{"formula": "Ag₂CuFr₃Sb₂", "sg": "C2/m", "xc": "HSE06", "E_form [eV per atom]": -0.3}
{"formula": "IrFeN₄", "sg": "P2₁2₁2", "xc": "PBEsol", "E_form [eV per atom]": 0.1}
{"formula": "SbGaO₃", "sg": "Pm3̄m", "xc": "RPA@r²SCAN", "E_form [eV per atom]": -1.3}
{"formula": "Rh2CoAgAl4", "sg": "R-3m", "xc": "r²SCAN", "E_form [eV per atom]": -0.6}
{"formula": "TaCo₂Si₂", "sg": "I4/mmm", "xc": "PBEsol", "E_form [eV per atom]": -0.6}
{"formula": "Ti2Pt2S3Se5", "sg": "Pm", "xc": "LDA", "E_form [eV per atom]": -0.8}
{"formula": "C₁₂H₈AgN₅Te₃", "sg": "C2", "xc": "HSE06+D3(BJ)", "remark": "doubtful: it includes the strain energy of another functional's geometry", "E_form [eV per atom]": 0.2}
{"formula": "Ga₂Ir₃Ti₅", "sg": "P3m1", "xc": "PET-OMat-S (machine-learned potential)", "E_form [eV per atom]": -0.3}
{"formula": "A15 V3Sn", "sg": "Pm-3n", "measured": "formation enthalpy -66.9 kJ/mol (cubic, 298 K)", "xc": "r²SCAN", "E_form [eV per atom]": -0.1}
{"formula": "ZnSn₂O₂Cl₂", "sg": "C2/m", "xc": "r²SCAN", "remark": "doubtful: it includes the strain energy of another functional's geometry", "E_form [eV per atom]": -1.4}
{"formula": "BaLi2Si", "sg": "P63/mmc", "xc": "PET-OMAD-S (machine-learned potential)", "E_form [eV per atom]": -0.3}
{"formula": "SnGeSi₄N₈", "sg": "I4̄", "xc": "LDA", "remark": "doubtful: it includes the strain energy of another functional's geometry", "E_form [eV per atom]": -1.0}
{"formula": "InIr₇", "sg": "Fm3̄m", "xc": "LDA", "E_form [eV per atom]": 0.0}
{"formula": "PdPt₅S₁₂", "sg": "C2/m", "xc": "PET-MAD-S 1.6 (machine-learned potential)", "remark": "doubtful: it includes the strain energy of another functional's geometry", "E_form [eV per atom]": -0.5}
{"formula": "ScTiP2", "sg": "R-3m", "xc": "RPA@r²SCAN", "remark": "doubtful: it includes the strain energy of another functional's geometry", "E_form [eV per atom]": -1.4}
{"formula": "In₂MgSe₂S₂", "sg": "C2", "xc": "LDA", "E_form [eV per atom]": -0.9}
{"formula": "In₃Al₃As₄Bi₂", "sg": "Cm", "xc": "LDA", "remark": "doubtful: it includes the strain energy of another functional's geometry", "E_form [eV per atom]": -0.2}
{"formula": "V₂LaSi₂C", "sg": "P4/mmm", "xc": "r²SCAN", "E_form [eV per atom]": -0.7}
{"formula": "Ru4Nb3C6", "sg": "R-3m", "xc": "r²SCAN", "E_form [eV per atom]": -0.1}
{"formula": "Ti₇Ag", "sg": "Fm3̄m", "xc": "rMS-RPBEl", "E_form [eV per atom]": 0.1}
{"formula": "IrRhZnAl", "sg": "P-43m", "xc": "SCAN", "remark": "doubtful: it includes the strain energy of another functional's geometry", "E_form [eV per atom]": -0.8}
{"formula": "Sn₃Ge₅", "sg": "R3m", "xc": "WC", "remark": "doubtful: it includes the strain energy of another functional's geometry", "E_form [eV per atom]": 0.1}
{"formula": "Tl₂CaSr₂As₄", "sg": "C2/m", "xc": "vdW-DF", "remark": "doubtful: it includes the strain energy of another functional's geometry", "E_form [eV per atom]": -0.7}
{"formula": "C₁₇Fe₅PdO₁₆", "sg": "P1̄", "xc": "BEEF-vdW", "remark": "doubtful: it includes the strain energy of another functional's geometry", "E_form [eV per atom]": -0.7}
{"formula": "Mo3Pt5", "sg": "P4/mmm", "xc": "r²SCAN+rVV10", "E_form [eV per atom]": -0.3}
{"formula": "Sn₅In₂", "sg": "R3̄m", "xc": "r²SCAN", "E_form [eV per atom]": 0.2}
{"formula": "Fe₁₇Lu₂", "sg": "R3̄m", "xc": "r²SCAN", "remark": "doubtful: it includes the strain energy of another functional's geometry", "E_form [eV per atom]": 0.1}
{"formula": "Ag₂SrGeSi", "sg": "I4mm", "xc": "PET-OMat-S (machine-learned potential)", "E_form [eV per atom]": -0.3}
{"formula": "KRhAu3C6N6", "sg": "P312", "xc": "PBEsol", "E_form [eV per atom]": 0.3}
{"formula": "GaInAu₂Te₄", "sg": "I4̄2m", "xc": "LDA", "remark": "doubtful: it includes the strain energy of another functional's geometry", "E_form [eV per atom]": -0.2}
{"formula": "Sr₃As₂", "sg": "P3̄m1", "measured": "Sr3As2 (phase not stated): formation enthalpy -147.3 kcal/mol, or -1.278 eV/atom (298 K)", "xc": "HSE06", "remark": "doubtful: it includes the strain energy of another functional's geometry", "E_form [eV per atom]": -1.2}
{"formula": "Sc₂MgSe₄", "sg": "P4̄2m", "xc": "HSE06", "E_form [eV per atom]": -1.6}